Simulation summary

Compound  Space group  Case  Theory  Remark  Result
ScCu4In  F-43m  +2.4% uniaxial strain along [001]  HSE06  -  density of states N(E) averaged over approximately EF ± 0.2 eV 0.073 states/eV per atom; energy relative to the unstrained structure 3.254 meV/atom; applied uniaxial stress (σ > 0 for tension) 3.024 GPa
Ga₄Zn₂InMgBa₂  C222, No. 21  (001) in-plane biaxial strain of -1.5%  r2SCAN+rVV10+SOC  doubtful  density of states N(E) averaged over approximately EF ± 0.2 eV 0.398 states/eV per atom
CuAl₂Mo  Pmmm, No. 47  -  LDA  -  density of states N(E) averaged over approximately EF ± 0.2 eV 0.547 states/eV per atom; average Fermi velocity 5.098 10⁵ m/s
HfTiSe6  Pm  on the lattice of HfTiS6  r2SCAN+D3(BJ)  -  density of states N(E) averaged over approximately EF ± 0.2 eV 0.163 states/eV per atom
Al₆ZrTi₂  P6/mmm, No. 191  -  LDA  -  density of states N(E) averaged over approximately EF ± 0.2 eV 0.786 states/eV per atom
NbVCN  I4₁md, No. 109  -  PBEsol  -  density of states N(E) averaged over approximately EF ± 0.2 eV 0.628 states/eV per atom; VRH shear modulus G 178.7 GPa; Hill-averaged Young's modulus 449.7 GPa; single-crystal elastic constant C11 683.9 GPa; single-crystal elastic constant C12 153.0 GPa; single-crystal elastic constant C13 144.2 GPa
CoCuSn2  P-3m1  -  TM  -  density of states N(E) averaged over approximately EF ± 0.2 eV 0.609 states/eV per atom; average Fermi velocity 5.676 10⁵ m/s
Fe7CoN2  I4/mmm  -  MS0  -  density of states N(E) averaged over approximately EF ± 0.2 eV 0.515 states/eV per atom; DOS spin polarization near EF -54.78 %; maximum atom-resolved spin moment 3.098 μ_B
Ni₂Ru₂Mo  I4mm, No. 107  -  r2SCAN  -  density of states N(E) averaged over approximately EF ± 0.2 eV 1.143 states/eV per atom
MoNb₂S₅Se  Cm, No. 8  -  SCAN+rVV10  -  density of states N(E) averaged over approximately EF ± 0.2 eV 0.277 states/eV per atom
NbHf₂Sb  P4/mmm, No. 123  -  r2SCAN  -  density of states N(E) averaged over approximately EF ± 0.2 eV 0.569 states/eV per atom; average Fermi velocity 4.639 10⁵ m/s; unscreened plasma energy averaged over polarisation directions 4.206 eV; ab-plane unscreened plasma frequency 3.816 eV; bare c-axis plasma frequency ωp,c 4.893 eV; bulk resistivity × MFP, directional mean 14.40 10⁻¹⁶ Ω m²
L12 Pt3Ag  Pm-3m  -1% uniaxial strain along [110]  MN12-L  doubtful  density of states N(E) averaged over approximately EF ± 0.2 eV 0.858 states/eV per atom